Simulation summary

compound	symmetry	system	functional	result
BaMg2Cu2	I4/mmm	on the lattice of CaMg2Cu2	DFT (r2SCAN)	average nearest-neighbor distance 2.713 Å; average nearest-neighbor distance at the 16-coordinate Ba site 3.401 Å
InNi4Nd	F-43m	at the lattice parameters of NdNi4Cd	DFT (PBEsol)	average nearest-neighbor distance 2.590 Å; average nearest-neighbor distance at the 16-coordinate In site 2.919 Å
Pb3SiGe8	P1	-	AM05	DOS within ~0.4 eV of E_F 0.101 states/eV per atom
Cu4W	C2/m	-	r2SCAN+rVV10	DOS within ~0.4 eV of E_F 0.426 states/eV per atom